Q: What does r2SCAN give for PtRhLaAs₂ (P4/nmm, no. 129)?
A: The Bader partial charge averaged over La sites is 1.64 e, the Bader partial charge averaged over Rh sites is -0.43 e, the Bader partial charge averaged over Pt sites is -0.86 e and the Bader partial charge averaged over As sites is -0.18 e.